Simulation summary

Sr+W co-substituted HfO₂ with the tetragonal P42/nmc structure (cation-site fractions: 3.12% Sr, 3.12% W), stress-free, one quasi-random Hf30SrWO64 cell
functional: DFT (LDA)
remark: the same calculation in r2SCAN+rVV10 missed its lab check; the tetragonal cell is distorted, and is tetragonal only on average; linear only in small fields
average clamped static dielectric constant: 31.9
smallest principal value of εr^S (static): 23.9
intermediate principal value of the clamped static dielectric tensor: 31.7
largest principal static dielectric constant at fixed strain: 40.2

polar orthorhombic (Pca21) ZrO2 with Ca on 6.25% of the cation sites and compensating vacancies on 3.12% of the O sites, (001) film at +2% biaxial strain, one quasi-random Zr30Ca2O62 cell, uniform polarization reversal with oxygen crossing the cation planes, through Pbcm
functional: DFT-PBEsol
remark: not checked against measurements; the polar phase is strongly distorted
polarization reversal barrier: 148.6 meV per formula unit
E_reversed − E_initial (dopants fixed in place): 2.8 meV per formula unit
half of the polarisation reversal 2P_s along the c-axis: 75.0 μC/cm2